First-principles data

| Crystal | System | Functional | Remark | Result |
|---|---|---|---|---|
| amorphous HfO2 with 6.7 OH per nm², then modified (OH replaced by Br: 0.8 per nm²) | recoil ejection of Br from the surface, kick along the outward normal to the Br atom, which has 1 Br-Hf bond to the surface and is outermost, 1.19 nm² cell at 0 K | r2SCAN meta-GGA | not checked against measurements; a learned potential made the glass | unrelaxed binding energy of Br (cost of removal as a neutral atom, all atoms fixed) 5.27 eV |
| H-terminated Si(110) (one H per surface Si) after addition of 1.6 HF per nm² | recoil ejection of SiHF2 from the surface, whole SiHF2 group kicked along the outward surface normal, 1 Si–Si bond to the surface, group's Si atom 0.91 Å below the topmost atom, 1.25 nm² cell, 0 K | RPBE on r2SCAN geometries | the same calculation in r2SCAN missed its lab check on differences between elements' cohesive energies | neutral SiHF2 removal energy at frozen geometry 2.59 eV |
| α-quartz SiO2(0001) originally carrying 9.7 geminal silanols per square nanometre, with Cl in place of OH at 6.3 per square nanometre | recoil ejection of SiCl2 from the surface, center-of-mass impulse on SiCl2 along the outward normal, with its Si atom 3.86 Å below the highest atom and 2 Si-O bonds to the substrate, cell area 1.44 nm², T = 0 K | r2SCAN meta-GGA | not checked against measurements | neutral SiCl2 removal energy at frozen geometry 10.25 eV |
| Si0.5Ge0.5(100)-(2×1) with one H per dimer atom plus 3.3 additional O per nm² | recoil ejection of SiH from the surface, collective outward-normal kick to SiH, 1 Si-Ge and 2 Si-O surface bonds, Si 1.36 Å below the highest atom, 1.22 nm² cell, 0 K | PBEsol on r2SCAN geometries | not checked against measurements | neutral SiH removal energy at frozen geometry 10.57 eV |
| GaN(0001) with 0.75 ML F (three per four top-layer Ga atoms) | recoil ejection of F from the surface, topmost F, bonded to 1 surface Ga atom, initial velocity along the outward normal, 1.05 nm² supercell, T = 0 K | r2SCAN meta-GGA | not checked against measurements | unrelaxed binding energy of F (cost of removal as a neutral atom, all atoms fixed) 5.55 eV |
| β-Si3N4(0001) with 6.0 F per nm² and 6.0 NH per nm² | recoil ejection of H from the surface, kick 25° from the outward normal at a random open azimuth to the H atom, which has 1 H-N bond to the surface and lies 0.45 Å below the highest atom, 1.50 nm² cell at 0 K | HSE06 on r2SCAN geometries | not checked against measurements | unrelaxed binding energy of H (cost of removal as a neutral atom, all atoms fixed) 5.13 eV |
| Ge(100)-(2×1) with OH- and H-capped dimer ends, the OH ends all on one side of the row | recoil ejection of H from the surface, PKA: H with 1 H–Ge bond to the surface, depth from topmost atom: 0.66 Å, direction: outward normal, cell: 1.28 nm², temperature: 0 K | r2SCAN+rVV10 on r2SCAN geometries | the same calculation in r2SCAN missed its lab check on differences between elements' cohesive energies | unrelaxed binding energy of H (cost of removal as a neutral atom, all atoms fixed) 3.16 eV |
| rearranged form of amorphous Al2O3 with F, then modified (O replaced by 2 F: 0.9 per nm²) | recoil ejection of AlF2 from the surface, center-of-mass impulse on AlF2 along the outward normal, with its Al atom 1.32 Å below the highest atom and 2 Al-O bonds to the substrate, cell area 1.11 nm², T = 0 K | RPBE on r2SCAN geometries | not checked against measurements; a learned potential made the glass | neutral AlF2 removal energy at frozen geometry 6.40 eV |
| F-modified Al(110) (6.7 F nm⁻² added to the bare surface) | recoil ejection of AlF from the surface, center-of-mass impulse on AlF along the outward normal, with its Al atom 1.64 Å below the highest atom and 4 Al-F bonds to the substrate, cell area 0.90 nm², T = 0 K | RPBE on r2SCAN geometries | the same calculation in r2SCAN missed its lab check on differences between elements' cohesive energies | neutral AlF removal energy at frozen geometry 5.17 eV |
| initially bare Mo(100), then modified (added F: 1.3 per nm²) | recoil ejection of F from the surface, kick along the outward normal to the F atom, which has 2 F-Mo bonds to the surface and is outermost, 0.79 nm² cell at 0 K | r2SCAN+rVV10 on r2SCAN geometries | the same calculation in r2SCAN missed its lab check on differences between elements' cohesive energies | unrelaxed binding energy of F (cost of removal as a neutral atom, all atoms fixed) 5.57 eV |